DFT-HSE06 gives an In atom (bonded to 5 O at 1.96 to 2.47 Å; 5.2 Å from the defect's centre; 0.3 Å into the amorphous SiO2 from the interface) at an O vacancy with added N (charge +5; 0.9 Å into the amorphous InGaZnO4 from the interface) in a stack of bilayer of a-SiO₂ on top of a-InGaZnO₄ (remark: one small model of the interface; includes a wider rearrangement of the stack; an unsure alignment; atoms move off their sites) an intrinsic-atomic-orbital (IAO) charge of In (ground state) of 1.37 e.

DFT-HSE06 gives an In atom (bonded to 1 N at 2.12 Å and 5 O at 2.17 to 2.45 Å; bonded to the added N; 1.0 Å into the amorphous InGaZnO4 from the interface) at an O vacancy with added N (charge -1; 0.1 Å into the amorphous InGaZnO4 from the interface) in a stack of bilayer of a-Al₂O₃ on top of a-InGaZnO₄ (remark: one small model of the interface; includes a wider rearrangement of the stack) an intrinsic-atomic-orbital (IAO) charge of In (ground state) of 1.17 e.